DFT results

crystal & symmetry & method & magnetic moment [μB per atom] \\
\hline
Mn7Zn6Ge2 & Fd-3m & DFT-PBE & 1.4 \\